{"formula": "amorphous indium magnesium zinc oxide (In:Mg:Zn = 3:1:2 in atomic ratio) with interstitial hydrogen", "case": "mean of the values at the individual sites", "xc": "HISS", "remark": "a learned potential made the glass; not checked against measurements; some of its traps are shallow in r2SCAN, and may ionise in a larger cell", "ΔE(hydride → OH beside 2 trapped e⁻, q = -1) [eV]": -0.36}
{"formula": "H_i defect in amorphous In-La oxide, cation ratio In:La = 5:1", "case": "mean of the values at the individual sites", "xc": "r²SCAN", "remark": "a learned potential made the glass; not checked against measurements; some of its traps are shallow in r2SCAN, and may ionise in a larger cell", "ΔE(hydride → OH beside 2 trapped e⁻, q = -1) [eV]": -0.55}
{"formula": "H_i defect in amorphous In-Sb oxide, cation ratio In:Sb = 5:1", "case": "mean of the values at the individual sites", "xc": "HISS", "remark": "a learned potential made the glass; not checked against measurements; some of its traps are shallow in r2SCAN, and may ionise in a larger cell", "ΔE(hydride → OH beside 2 trapped e⁻, q = -1) [eV]": -0.99}